Calculated properties

Formula	Space group	Case	Functional	Remark	Result
monoclinic MgSc8(SH)6Se2S8	C2	-	r2SCAN meta-GGA	-	volume 20 Å³ per atom
BaPt12	I4/mmm	(310) surface	r2SCAN meta-GGA	-	surface energy 1.4 J/m²
cubic YBi2Mn3O11 (yttrium bismuth manganese oxide)	Pn-3	-	HSE06 hybrid DFT	-	density 7.65 g/cm³; energy above competing phases 60 meV/atom
4H-SiC	P63mc	B on C's site	r2SCAN+rVV10, against HSE06's band edges	-	defect's acceptor level, above the valence-band top 0.86 eV; defect's deepest level, from the nearer band edge 0.86 eV; peak energy of the acceptor's emission 2.07 eV; defect's classical barrier to capture 4.86 eV
SrNb2O4	Pmm2	-	r2SCAN meta-GGA	-	volume 13 Å³ per atom
hexagonal Ge2TeSe	P63mc	(10-10) slab	r2SCAN+rVV10	-	surface energy 0.4 J/m²
tetragonal Ti-Os-Cd compound Ti3Os2Cd2	I4/mmm	-	r2SCAN meta-GGA	the magnetic order is undecided	magnetic moment 0.0 μB per atom
cubic MgTa2N4 (magnesium tantalum nitride)	Fd-3m	-	HSEsol	-	magnetic moment 0.0 μB per atom